First-principles data

W on Ga's site in zinc-blende GaAs (F-43m) (charge +1, spin 1, about Td symmetry) was studied in HSE06, where its net spin on all the As atoms equals 0.05 electrons, its net spin on all the Ga atoms equals 0.28 electrons and its net spin on all the W atoms equals 1.67 electrons.